ZrCuGe (space group Pnma) by r2SCAN -> G-modulus 78.6 GPa, E-modulus 200 GPa, Poisson's ratio ν 0.27, density ρ 7.81 g/cm³, bulk modulus −V(∂P/∂V) 145 GPa, universal anisotropy 0.30
Y4MgZnAl2 (space group R-3m) by r2SCAN -> absorption cross section per unit volume of a small sphere in water from 400 to 700 nm 14 μm²/μm³, absorption cross section per unit volume of a small sphere in water from 700 to 1350 nm 3.7 μm²/μm³
Sc3RhPtGa3Ge (space group P-6) by r2SCAN -> average atomic basin volume of scandium from Bader analysis 11.1 Å³, average atomic basin volume of rhodium from Bader analysis 21.6 Å³, average atomic basin volume of platinum from Bader analysis 26.7 Å³, average atomic basin volume of gallium from Bader analysis 16.4 Å³, average atomic basin volume of germanium from Bader analysis 25.3 Å³
Nb6PdSn (space group Cmmm) by r2SCAN -> avg. Bader charge (Nb) 0.38 e, avg. Bader charge (Pd) -1.33 e, avg. Bader charge (Sn) -0.96 e
C10H11FeN4O3S (space group P-1) by r²SCAN+rVV10 -> first-neighbor distance r(C–S) 1.73 Å
Ni2PdZn8 (space group Cmmm) by r2SCAN -> Ni 3d partial density of states at the Fermi level per eV per Ni atom 0.64, Pd 4d partial density of states at the Fermi level per eV per Pd atom 0.12, Zn 3d partial density of states at the Fermi level per eV per Zn atom 0.008
TlGdTe2 (space group R-3m) by r²SCAN+rVV10 -> pressure coefficient of the band gap dE_g/dP -130 meV/GPa, theoretical derivative of the band gap with respect to ln V 4.59 eV, theoretical direct-gap volume deformation potential a_V 4.96 eV, volume dependence of the magnetic moment, ∂ln m/∂ln V 0.00, bulk modulus −V(∂P/∂V) 35.3 GPa
CuAg14Ge (space group Amm2) by r2SCAN -> Cu 3d partial density of states at the Fermi level per eV per Cu atom 0.10, Ag 4d partial density of states at the Fermi level per eV per Ag atom 0.047, Ge 4s partial density of states at the Fermi level per eV per Ge atom 0.10, Ge 4p partial density of states at the Fermi level per eV per Ge atom 0.66